Calculated properties

Calculations on trigonal KY$_{2}$AuO$_{4}$ (01$\bar{1}$1) [P$\bar{3}$m1, #164] with r²SCAN yield a surface energy γ of 0.84 J/m^2. Calculations on monoclinic RbLa$_{4}$InTe$_{4}$ (10$\bar{3}$) [P2/m, #10] with r2SCAN+rVV10 yield a surface energy γ of 0.59 J/m^2. Calculations on orthorhombic Ca$_{9}$As$_{2}$Se$_{6}$ [Cmcm, #63] with r²SCAN yield an incompressibility of 46 GPa. Calculations on rhombohedral Hf$_{12}$TlC$_{8}$Sb$_{8}$ [R$\bar{3}$m, #166] with r²SCAN yield a density of 9.49 g/cc, an energy above the convex hull of competing phases of 2 meV atom⁻¹, a cohesion energy of 6.30 eV per atom and an electronic density of states at the Fermi level N(E$_{F}$) of 0.23 per eV per atom. With RPBE, we obtain for orthorhombic Mn$_{2}$CoSn (112) [Imm2, #44] (remark: relaxed again to an a axis 9% longer than its try's) a N adsorption energy (RPBE) of -0.67 eV. Calculations on rhombohedral LiAl$_{2}$TaO$_{6}$ [R3, #146] with r²SCAN yield a density of 5.91 g/cc and a cohesion energy of 6.45 eV per atom. Calculations on orthorhombic MgCdPN$_{3}$ [Pna2$_{1}$, #33] with r²SCAN yield a calculated electronic band gap of 2.18 eV. With r2SCAN+rVV10, we obtain for monoclinic tantalum pentoxide (100) [C2, #5] (remark: the crystal distorts in a learned potential) an EA (semi-local DFT) of 7.11 eV and a semilocal ionisation potential IP = E$_{vac}$ − E$_{V}$ of 9.91 eV. Experiment gives Ta2O5 (phase not stated) an electron affinity of 3.3 eV. With r²SCAN, we obtain for orthorhombic KCu$_{6}$O$_{8}$ [Pmmm, #47] a V/N of 13.0 A^3/atom. Calculations on Y6Pd16In7 [Fm-3m] with r²SCAN yield an incompressibility of 112 GPa. With a learned potential, on a structure that the potential relaxed and DFT didn't, we obtain for hexagonal CsV$_{9}$Sn$_{6}$Sb$_{4}$Te [P6/mmm, #191] a volume of the MLFF-optimized structure without DFT optimization of 22.53 A^3/atom, a MLFF formation energy E$_{form}$ of the MLFF-optimised structure without DFT re-optimisation of -0.254 eV per atom and a ML-potential decomposition energy (negative if stable, structure relaxed by the potential and not by DFT) of 58 meV atom⁻¹. Calculations on tetragonal ScWMo$_{2}$ [P4/nmm, #129] with PBEsol yield a magnetic moment of 0.00 μ_B/atom.